Formula  System  Functional  Heat of solution of Ir [eV]  Heat of solution of Ir at saturation [eV]  Change of volume by one atom of Ir [Å³]
tetragonal iron disilicide  dilute Ir solute  r2SCAN  -0.54  1.24  9.3